Computed values

| compound | space group | case | theory | remark | result |
|---|---|---|---|---|---|
| Ti3TeS5 | Cm | - | HSE06+D3(BJ) | doubtful: the cell and its end members may not have kept one structure | formation energy referenced to the R3m phases of TiTe2 and TiS2 -1.687 meV per atom |
| strontium nickel fluoride (SrNi2F6) | P-31m | - | GGA-PBEsol | - | net magnetic moment μ 0.44 μB per atom |
| beryllium silver titanium selenide (BeAg2TiSe4) | I-4 | - | HSE | - | average electron effective mass 1.01 m_e |
| CuAuAgIn intermetallic | I-4m2 | constrained to the PdAuAgIn lattice | HSE | - | density of states within about 0.2 eV of the Fermi energy 0.236 states/eV per atom; average Fermi velocity 15.31 10⁵ m/s |
| Mg7Se6Te | R3m | - | MACE-MPA-0 (machine-learned potential) | - | Voigt–Reuss–Hill shear modulus 17.67 GPa; Hill-averaged Young's modulus 47.20 GPa; elastic tensor component C11 75.65 GPa; elastic tensor component C12 35.10 GPa; elastic tensor component C13 31.34 GPa; elastic tensor component C33 83.07 GPa |
| nickel gallium silicide (Ni2Ga2Si) | P-3m1 | - | GGA-PBEsol | - | B0 157 GPa |
| RbCd2BO3BrCl | R3 | - | optB86b-vdW | - | formation energy referenced to the R32 phases of RbCd2BO3Br2 and RbCd2BO3Cl2 -0.671 meV per atom |
| lithium silver oxide (LiAgO2) | C2/m | - | PBEsol+D3 | - | formation energy per atom -0.88 eV atom⁻¹ |